[RPBE//r2SCAN+rVV10] clean β-Ga₂O₃(010), reaction Ga* + SnCl4(g) → [1 Sn in Ga's place, with 1 Cl adsorbed]* + GaCl3(g) at a top Ga atom (originally bonded to 3 O), periodic surface cell, 1.37 nm² in area (remark: not checked against measurements; the surface is metastable, as it has a lower form): reaction energy of the conversion = -0.28 eV
[HSE06-D3(BJ)//r2SCAN+rVV10] clean (110) facet of rutile-structured SnO₂, reaction Sn* + MoF6(g) → [1 Mo in Sn's place, with 2 F adsorbed]* + SnF4(g) at a top Sn atom (originally bonded to 5 O), periodic surface cell, 1.29 nm² in area (remark: not checked against measurements; sensitive to the slab's thickness): reaction energy of the conversion = -0.60 eV
[ωB97M-V//r2SCAN+rVV10] bare bixbyite Y2O3(111), reaction Y* + TiCl4(g) → [1 Ti in Y's place, with 1 Cl adsorbed]* + YCl3(g) at a top Y atom (originally bonded to 5 O), 1.94 nm² cell (remark: not checked against measurements): reaction energy of the conversion = -1.88 eV
[HSE06-D3(BJ)//r2SCAN+rVV10] clean monoclinic HfO₂(-111) surface, reaction Hf* + GeCl4(g) → [1 Ge in Hf's place]* + HfCl4(g) at a top Hf atom (originally bonded to 6 O), periodic surface cell, 1.31 nm² in area (remark: not checked against measurements): reaction energy of the conversion = 2.58 eV
[r2SCAN+rVV10] clean In₂O₃(111) slab with the bixbyite structure, reaction In* + GeCl4(g) → [1 Ge in In's place, with 1 Cl adsorbed]* + InCl3(g) at a top In atom (originally bonded to 5 O), periodic surface cell, 1.78 nm² in area (remark: not checked against measurements): reaction energy of the conversion = -0.83 eV
[r2SCAN+rVV10] pristine α-Al₂O₃(0001), reaction Al* + ZrCl4(g) → [1 Zr in Al's place, with 1 Cl adsorbed]* + AlCl3(g) at a top Al atom (originally bonded to 3 O), periodic surface cell, 1.37 nm² in area (remark: not checked against measurements): reaction energy of the conversion = -0.35 eV
[HSE06-D3(BJ)//r2SCAN+rVV10] clean MgO(100) surface, reaction Mg* + TaCl5(g) → [1 Ta in Mg's place, with 3 Cl adsorbed]* + MgCl2(g) at a top Mg atom (originally bonded to 5 O), periodic surface cell, 1.41 nm² in area (remark: not checked against measurements): reaction energy of the conversion = -2.01 eV
[RPBE//r2SCAN+rVV10] pristine wurtzite ZnO(10-10), reaction Zn* + GeCl4(g) → [1 Ge in Zn's place, with 2 Cl adsorbed]* + ZnCl2(g) at a top Zn atom (originally bonded to 3 O), periodic surface cell, 1.34 nm² in area (remark: not checked against measurements): reaction energy of the conversion = -1.44 eV
[r2SCAN+rVV10] clean (110) facet of rutile-structured TiO₂, reaction Ti* + 2 AlCl3(g) → [2 Al in Ti's place, with 2 Cl adsorbed]* + TiCl4(g) at a top Ti atom (originally bonded to 5 O), periodic surface cell, 1.15 nm² in area (remark: not checked against measurements; sensitive to the slab's thickness; the new atom lies far from the old one's site): reaction energy of the conversion = -3.44 eV
[r2SCAN+rVV10] clean NiO(100) surface, reaction Ni* + BBr3(g) → [1 B in Ni's place, with 1 Br adsorbed]* + NiBr2(g) at a top Ni atom (originally bonded to 5 O), periodic surface cell, 1.38 nm² in area (remark: not checked against measurements): reaction energy of the conversion = -0.49 eV
[rev-vdW-DF2//r2SCAN+rVV10] amorphous SiO₂ with 1.4 free OH groups per square nanometre, reaction Si* + ZrCl4(g) → [1 Zr in Si's place]* + SiCl4(g) at a top Si atom (originally bonded to 4 O), periodic surface cell, 1.45 nm² in area (remark: not checked against measurements; one patch of a glass that a learned potential made; the site is in a strained three-membered ring; the surface is metastable, as it has a lower form): reaction energy of the conversion = 0.79 eV
[RPBE//r2SCAN+rVV10] bare monoclinic ZrO2(-111), reaction Zr* + NbCl5(g) → [1 Nb in Zr's place, with 1 Cl adsorbed]* + ZrCl4(g) at a top Zr atom (originally bonded to 6 O), 1.33 nm² cell (remark: not checked against measurements): reaction energy of the conversion = -0.74 eV